DFT results

r2SCAN+rVV10 run on BaSr2Ga2 in No. 36 finished: energy cost of exfoliation per unit area (ΔE_exf) = 52.2 meV/Å^2, E_exfol/atom = 156 meV per atom, monolayer DOS at EF = 0.92 per eV per atom, work function W of the 2D sheet = 3.00 eV, single-layer thickness (outermost atoms, center to center) = 9.71 Å
DFT (r2SCAN) run on dittmarite-type KMgPO4·H2O, (010)-oriented surface, terminated by K over O, from the bulk band edges finished: ionization potential = 5.16 eV
r2SCAN+rVV10 run on HgTe in No. 216, neutral V_Te, Te-rich (remark: ends as Hg on Te's site beside a vacancy of Hg) finished: formation energy = 1.40 eV
DD-RSH-CAM run on MgZnSe2 in No. 122, Zn_Se (remark: further charges may be stable) finished: (0/1-) CTL above the VBM = 3.46 eV, (0/1-) CTL below the CBM = 0.37 eV
r2SCAN+rVV10 run on Sr7Bi3O2 in I4/mmm, (103) surface, ending in half a plane of Bi over Sr finished: isotropic part of the surface stress tensor (positive for tension) = 0.8 N/m
r2SCAN+rVV10 run on Cd0.861Pb0.139Se in P63mc, random alloy finished: average Cd–Se nearest-neighbor distance = 2.65 Å, average Pb–Se nearest-neighbor distance = 2.91 Å
r2SCAN+U run on CaFe3O5 in No. 63, (130)-oriented surface, terminated by CaO over 2 O finished: isotropic part of the surface stress tensor (positive for tension) = 2.5 N/m
DFT (r2SCAN) run on Hf2Zr2C3 in No. 12, (001)-oriented surface, terminated by Zr over C finished: isotropic part of the surface stress tensor (positive for tension) = 1.7 N/m
DFT (r2SCAN) run on La5Ir2 in No. 15, (001)-oriented surface, terminated by LaIr over La finished: La surface-atom displacement along the outward normal, referenced to the slab center = -0.07 Å, Ir surface-atom displacement along the outward normal, referenced to the slab center = -0.40 Å
hybrid DFT (HSE06) run on MgTe2O5 in No. 60, Mg_Te (remark: further charges may be stable) finished: (1-/2-) CTL above the VBM = 0.74 eV, (1-/2-) CTL below the CBM = 2.63 eV
DFT (r2SCAN) run on LaNiIn in No. 189, (0001)-oriented surface, terminated by Ni2In3 over La3Ni and, on the other side, terminated by La3Ni over Ni2In3 finished: average surface formation energy = 1.22 J/m^2, mean tensile surface stress averaged over in-plane directions = 0.9 N/m
r2SCAN with HSE06 band edges run on wolframite-type MgWO4 in No. 13, F_O, site 4g at 0.28 0.39 0.06 (remark: further charges may be stable) finished: (1+/0) CTL above the VBM = 3.63 eV, (1+/0) CTL below the CBM = 1.21 eV